Ca2H2O2ClBr [P3m1] / RPA@r²SCAN / formation energy: -2.28 eV/atom
Sr2Ag3Al [Cm] / N12 / formation energy: -0.16 eV/atom
In2Al2AsSb3 [Pmm2] / HSE06 (remark: doubtful: it includes the strain energy of another functional's geometry) / formation energy: -0.29 eV/atom
CdPb3Se4 [Pm-3m] / r2SCAN / formation energy: -0.63 eV/atom
Ge2Bi2O5 [P-3m1] / r²SCAN+rVV10 / formation energy: -0.80 eV/atom
MgCuSn [F-43m] / HSE06 (remark: doubtful: it includes the strain energy of another functional's geometry) / formation energy: -0.19 eV/atom
NaLiCu2Br4 [I222] / HSE06 / formation energy: -1.09 eV/atom
KLiMgS2 [I-4m2] / LDA (remark: doubtful: it includes the strain energy of another functional's geometry) / formation energy: -1.46 eV/atom
hexagonal strontium aluminate [P6322] / MS2 / formation energy: -3.20 eV/atom [experiment: SrAl2O4 (P21): formation enthalpy -554.98 kcal/mol (298 K)]
TiNbZn2 [P4/mmm] / OFR2 / formation energy: -0.18 eV/atom
NaAlTe2 [R-3m] / r2SCAN / formation energy: -0.75 eV/atom
SrInN [P4/nmm] / WC / formation energy: -0.73 eV/atom
ScAg2Ga2 [I4/mmm] / revTPSS / formation energy: -0.26 eV/atom
AuLi3 [Pm-3m] / MACE-MPA-0 (machine-learned potential) / formation energy: -0.37 eV/atom
In2Ga3AlP6 [P-4m2] / HSE06 (remark: doubtful: it includes the strain energy of another functional's geometry) / formation energy: -0.47 eV/atom
ZnPb2Se3 [P-3m1] / SevenNet-l3i5 (machine-learned potential) / formation energy: -0.48 eV/atom